HISS gives regular Si-O bond near the a-HfO2/a-SiO2 interface (1.3 Å into the amorphous SiO2 from interface 1, total charge 0, reaction: among the atoms of Si-O + HCl, a step that breaks Cl-H and forms O-H and Si-Cl) (remark: one path at one site in one model; a more direct path may be much lower; more than one step, with one saddle converged; not checked against measurements) an energy of the transition state relative to the neutral site alone and HCl in the gas of 3.46 eV.